Calculated properties

Task: estimate the a collision-limit estimate on ωB97M(2)//PBE0-D3(BJ) result for the gas-phase reaction SeCl(NiPr2) → SeCl + NiPr2 (remark: not checked against measurements).
Answer: log10(k∞,max/s⁻¹) at 200 °C -7.2, log10(k∞,max/s⁻¹) at 300 °C -2.7 and log10(k∞,max/s⁻¹) at 400 °C 0.5

Q: What does a collision-limit estimate on CCSD(T)//PBE0-D3(BJ) give for the gas-phase reaction BaH2 → BaH + H (remark: not checked against measurements)?
A: The log10(k∞,max/s⁻¹) at 200 °C is -10.7, the log10(k∞,max/s⁻¹) at 300 °C is -6.1 and the log10(k∞,max/s⁻¹) at 400 °C is -2.9.

Task: estimate the a collision-limit estimate on PBE0-D3(BJ) result for the gas-phase reaction [Zn(NHMe)2]2 → 2 Zn(NHMe)2 (remark: not checked against measurements).
Answer: log10(k∞,max/s⁻¹) at 200 °C 3.3, log10(k∞,max/s⁻¹) at 300 °C 6.1 and log10(k∞,max/s⁻¹) at 400 °C 8.1

Q: What does a collision-limit estimate on ωB97M-V//PBE0-D3(BJ) give for the gas-phase reaction Si(OMe)3(iPr-amd) → Si(OMe)3 + iPr-amd (iPr-amd: N,N'-diisopropylacetamidinato) (remark: not checked against measurements)?
A: The log10(k∞,max/s⁻¹) at 200 °C is -26.3, the log10(k∞,max/s⁻¹) at 300 °C is -18.0 and the log10(k∞,max/s⁻¹) at 400 °C is -12.1.

Task: estimate the a collision-limit estimate on r2SCAN-D4//PBE0-D3(BJ) result for the gas-phase reaction ZnMe2(NHMe2) → ZnMe2 + HNMe2 (remark: not checked against measurements; at the collision or kT/h limit).
Answer: log10(k∞,max/s⁻¹) at 300 °C 13.1

Q: What does a collision-limit estimate on PBE0-D3(BJ) give for the gas-phase reaction ZnH → Zn + H (remark: not checked against measurements)?
A: The log10(k∞,max/s⁻¹) at 200 °C is 4.1, the log10(k∞,max/s⁻¹) at 300 °C is 5.9 and the log10(k∞,max/s⁻¹) at 400 °C is 7.2.

Q: What does a collision-limit estimate on ωB97M-V//PBE0-D3(BJ) give for the gas-phase reaction TeBr2 → TeBr + Br (remark: not checked against measurements; spin-orbit coupling is treated only roughly)?
A: The log10(k∞,max/s⁻¹) at 200 °C is -5.0, the log10(k∞,max/s⁻¹) at 300 °C is -1.4 and the log10(k∞,max/s⁻¹) at 400 °C is 1.1.

Q: What does a collision-limit estimate on CCSD(T)//PBE0-D3(BJ) give for the gas-phase reaction SnH2(NMe2)2 → SnH2(NMe2) + NMe2 (remark: not checked against measurements)?
A: The log10(k∞,max/s⁻¹) at 200 °C is -7.7, the log10(k∞,max/s⁻¹) at 300 °C is -2.9 and the log10(k∞,max/s⁻¹) at 400 °C is 0.5.

Task: estimate the a collision-limit estimate on r2SCAN-D4//PBE0-D3(BJ) result for the gas-phase reaction ZrCl3(OMe) → ZrCl2(OMe) + Cl (remark: not checked against measurements).
Answer: log10(k∞,max/s⁻¹) at 200 °C -36.0, log10(k∞,max/s⁻¹) at 300 °C -26.6 and log10(k∞,max/s⁻¹) at 400 °C -20.0

Q: What does a collision-limit estimate on PBE0-D3(BJ) give for the gas-phase reaction SnH3Me → SnH2Me + H (remark: not checked against measurements)?
A: The log10(k∞,max/s⁻¹) at 200 °C is -16.7, the log10(k∞,max/s⁻¹) at 300 °C is -10.8 and the log10(k∞,max/s⁻¹) at 400 °C is -6.6.

Q: What does a collision-limit estimate on ωB97M(2)//PBE0-D3(BJ) give for the gas-phase reaction GaBr3(OMe2) → GaBr3 + Me2O (remark: not checked against measurements)?
A: The log10(k∞,max/s⁻¹) at 200 °C is 7.2, the log10(k∞,max/s⁻¹) at 300 °C is 9.1 and the log10(k∞,max/s⁻¹) at 400 °C is 10.4.

Task: estimate the a collision-limit estimate on ωB97M-V//PBE0-D3(BJ) result for the gas-phase reaction Ge(OSiMe3)4 → Ge(OSiMe3)3 + OSiMe3 (remark: not checked against measurements).
Answer: log10(k∞,max/s⁻¹) at 200 °C -30.9, log10(k∞,max/s⁻¹) at 300 °C -21.9 and log10(k∞,max/s⁻¹) at 400 °C -15.5